Computed values

Mg-substituted wurtzite ZnO (50% cation-site substitution), (0001) film at +1% biaxial strain, one quasi-random Zn24Mg24O48 cell, uniform polarization reversal through the layered hexagonal structure; DFT (PBEsol) (remark: the same calculation in r2SCAN+rVV10 missed its lab check; real films switch at far lower fields); E_c,int from the path's maximum slope, forward direction: 16.4 MV/cm; backward-switching intrinsic E_c, from the steepest gradient of the energy–polarization path: 16.4 MV/cm
α-cristobalite SiO2(101) terminated by 4.9 non-geminal single silanol groups per nm², reaction B-O-H* + HfCl4 → B-O-HfCl3* + HCl (next cycle's ligand exchange; following O-H* + BCl3 → O-BCl2* + HCl and then O-BCl2* + H2O → O-BCl(OH)* + HCl and then O-BCl(OH)* + H2O → O-B(OH)2* + HCl; the grafted B is bonded to one O of the surface), 1.63 nm² cell; transition-state theory on r²SCAN+rVV10 (remark: this method missed its lab check on barriers; the products lie above the transition state); log₁₀ of the rate of crossing the barrier from the gas, per free site, in s⁻¹, at p = 1 Torr and T = 400 °C: 4.1; log10 k_ads→TS (k in s⁻¹) at 100 °C: 5.4; log10 k_ads→TS (k in s⁻¹) at 200 °C: 7.0; log10 k_ads→TS (k in s⁻¹) at 300 °C: 8.1; log10 k_ads→TS (k in s⁻¹) at 400 °C: 8.8
wurtzite AlN alloyed with Be at 2.08% of the metal sites and O at 2.08% of the non-metal sites, stress-free, one quasi-random Al47BeN47O cell, uniform polarization reversal through the layered hexagonal structure; HSE06 on r²SCAN+rVV10 geometries; theoretical bandgap energy (at the transition state): 4.7 eV
reaction N(CH3)2* + HI* → HN(CH3)2* + I* on Mo(110); RPBE//rev-vdW-DF2 (remark: probably too high; no saddle, as the path falls straight to the products); energy barrier of the proposed pathway from the isolated adsorbed reactants: 0.78 eV
one Pt atom on free-standing graphene with a divacancy whose 4 rim atoms are replaced by N and O in turn; RPBE on r²SCAN+rVV10 geometries (remark: the same calculation in r2SCAN+rVV10 missed its lab check); E_sheet + E_free atom − E_sheet+atom at the most stable site: 1.60 eV; penetration transition-state energy vs. free atom: -1.03 eV; most favorable site energy, adatom on the perfect sheet as reference: -0.51 eV; energy of the penetration transition state referenced to the adatom on the pristine sheet: 0.06 eV
gas-phase ion-pair dissociation e⁻ + PdO(OH) → Pd(OH)⁺ + O⁻ + e⁻; ωB97M-V//ωB97X-D3(BJ) (remark: not checked against measurements; unsure, as CCSD(T) disagrees); thermochemical threshold E_th(0 K): 9.98 eV
gas-phase dissociative ionization e⁻ + InEt2Cl → InEtCl⁺ + C2H5 + 2 e⁻; r²SCAN-D4//ωB97X-D3(BJ) (remark: not checked against measurements); thermochemical threshold E_th(0 K): 8.99 eV
pseudomorphic tungsten on palladium (100); DFT (PBEsol) (remark: the same calculation in r2SCAN+rVV10 missed its lab check on wetting); per-atom energy of deposited monolayer 1 relative to the unstrained bulk metal (negative if the film wets the substrate): 0.99 eV; per-atom energy of added monolayer 2 with the unstrained bulk metal as zero: 0.02 eV; per-atom energy of added monolayer 3 with the unstrained bulk metal as zero: 0.48 eV; γ(1 ML/substrate) − γ(bare substrate), with μ_metal = E_bulk: 2.12 J m⁻²; monolayer binding energy per adatom, relative to atoms in vacuum, for the first ML (> 0 if bound): 8.15 eV; ΔE_bury per atom (first ML beneath one substrate layer): -1.47 eV
gas-phase dissociation InCl2(Me-amd) → InCl(Me-amd) + Cl, Me-amd: N,N'-dimethylacetamidinato; B2GP-PLYP-D3(BJ)//ωB97X-D3(BJ) (remark: not checked against measurements); D_0: 4.02 eV
gas-phase reaction Hf(CH3)2Cp2 + Si(NH2)4 → Hf(CH3)(NH2)Cp2 + Si(CH3)(NH2)3, second reactant: a molecular model of an amino group; surface modeled: silicon nitride; transition-state theory with Eckart tunneling on ωB97M-V//ωB97X-D3(BJ) (remark: not checked against measurements; another of the model's groups binds in the highest saddle, which may lie too low); common logarithm of the high-pressure limiting rate coefficient in cm³ molecule⁻¹ s⁻¹ at 100 °C: -29.5; common logarithm of the high-pressure limiting rate coefficient in cm³ molecule⁻¹ s⁻¹ at 200 °C: -26.9; common logarithm of the high-pressure limiting rate coefficient in cm³ molecule⁻¹ s⁻¹ at 300 °C: -25.1; common logarithm of the high-pressure limiting rate coefficient in cm³ molecule⁻¹ s⁻¹ at 400 °C: -23.9
gaseous BCl(PH3), name: chloro(phosphine)boron; r²SCAN-D4//ωB97X-D3(BJ) (remark: not checked against measurements; a ground state's spin is unsure; the neutral has a lower form); vertical ionisation energy (VIE): 8.63 eV; IP_ad: 6.62 eV; AEA (anion rearranges): 3.43 eV
gaseous ZnPh, name: phenylzinc; binary-encounter-Bethe (BEB) theory on Hartree-Fock orbitals with an ωB97M-V threshold (remark: not checked against measurements); total electron ionization cross section at 50 eV: 14.9 Å²; total electron ionization cross section at 70 eV: 15.6 Å²; total electron ionization cross section at 100 eV: 15.2 Å²; total electron ionization cross section at 200 eV: 12.2 Å²; total electron ionization cross section at 500 eV: 7.44 Å²; total electron ionization cross section at 1000 eV: 4.62 Å²
tetragonal dititanium nitride [#136], solute Si atoms, rich limits set by the pure elements or spontaneous vacancies, ignoring other compounds; optB86b-vdW on r²SCAN geometries (remark: not checked against measurements; a lower, disordered structure isn't counted; this route is in doubt); equilibrium interstitial diffusion activation energy Q in the Ti-rich limit, measured from its lowest-energy site: 1.86 eV; equilibrium interstitial diffusion activation energy Q in the N-rich limit, measured from its lowest-energy site: 2.16 eV
the reaction Ir(CH3C(O)CHC(CH2)O)(acac)* → Ir(acac)* + CH3C(O)CHC(CH2)O* on Al/Ir-terminated IrAl(110), acac: acetylacetonate; harmonic transition-state theory on r²SCAN+rVV10//rev-vdW-DF2 (remark: the same calculation in rev-vdW-DF2 missed its lab check on barriers; the barrier may be far too high, as the path may not begin at the reactant's lowest pose; DFT didn't follow the whole path); log10 of the forward rate coefficient in s⁻¹ at 200 °C: -4.9; log10 of the forward rate coefficient in s⁻¹ at 300 °C: -1.8; log10 of the forward rate coefficient in s⁻¹ at 400 °C: 0.4; log10 of the reverse reaction rate per site in s⁻¹ at unit coverages and 300 °C: -3.6
interstitially dissolved C in the subsurface region of CoSi(100) terminated by Co and Si, 1.3 C atoms/nm², most stable site 2.15 to 4.3 Å deep; rev-vdW-DF2; frozen-host frequency of the lowest-lying of the three vibrational modes of the carbon atom: 494 cm-1; second lowest of the three C normal-mode frequencies in a rigid host: 611 cm-1; frozen-host frequency of the hardest of the three vibrational modes of the carbon atom: 848 cm-1
amorphous-phase HfO2, one H2 molecule, at one cell's lowest site, centred 2.41 Å from the nearest atom of the undisturbed glass, closest contact H to O 2.20 Å; r²SCAN+rVV10 (remark: not checked against measurements; a learned potential made the glass; for the intact gas, which may also react with the glass); insertion energy (from the gas phase, negative when bound): -0.05 eV; zero-point energy correction to the solution energy: 0.15 eV